HISS predicts that TaWMo₄CuIr (space group No. 25) ((010) in-plane biaxial strain of +3%) (remark: doubtful: the average over energy may be far from the value at the Fermi level itself, and can even change the other way) has a density of states within about 0.2 eV of the Fermi energy of 0.539 states/eV per atom.

r2SCAN predicts that CaRuFeP₂ (space group No. 119) has a density of states within about 0.2 eV of the Fermi energy of 0.333 states/eV per atom.

HSEsol gives Cu₂TeS (space group No. 36) a density of states within about 0.2 eV of the Fermi energy of 0.099 states/eV per atom.

MS2 gives TaNbWMo (space group No. 216) a density of states within about 0.2 eV of the Fermi energy of 0.617 states/eV per atom and a mean magnitude of the group velocity on the Fermi surface of 7.643 10⁵ m/s.

r2SCAN predicts that AgPd₄NiSn₂ (space group No. 38) has a density of states within about 0.2 eV of the Fermi energy of 0.438 states/eV per atom.

r²SCAN+SOC predicts that La₂Ni₄GeSb₃ (space group No. 115) (remark: doubtful) has a density of states within about 0.2 eV of the Fermi energy of 0.469 states/eV per atom.

r2SCAN gives Sc₂Pd₄ZnIn (space group No. 166) ((112̄0) in-plane biaxial strain of +1.5%) a density of states within about 0.2 eV of the Fermi energy of 0.512 states/eV per atom, a strain energy per atom of 4.347 meV atom⁻¹ and a direction-averaged in-plane stress σip (positive for tension) of 2.701 GPa.

r²SCAN+rVV10 gives Pt₄Ag₃Sn (space group No. 139) ((110) in-plane biaxial strain of +2.4%) (remark: doubtful: the k-mesh, or the interpolation on it, may be too coarse) a density of states within about 0.2 eV of the Fermi energy of 0.351 states/eV per atom.